First-principles data

| Formula | System | Method | Remark | Carbon 1s core-electron binding energy shift (ΔCEBE) relative to the C site bonded to 3 H and one C in gaseous Al(C2H5)3 [eV] | Initial-state part of the C 1s shift (relative to C bonded to 3 H and C in gaseous AlEt3) [eV] | Final-state (screening) part of the C 1s shift (relative to C bonded to 3 H and C in gaseous AlEt3) [eV] |
|---|---|---|---|---|---|---|
| (-111)-oriented monoclinic HfO2 after surface hydroxylation (2.3 × 10¹⁴ terminal and 2.3 × 10¹⁴ bridging OH groups/cm²) | C atom (in C4H10Al; bonded to 3 H and C; one of 2 alike) of the adsorbed product of the step O-H* + AlEt3 → O-AlEt2* + C2H6, areal coverage of 0.76 per square nanometer | r2SCAN ΔSCF on r2SCAN+rVV10 geometries | not checked against measurements; the product may have lower forms | -0.82 | 0.21 | -1.03 |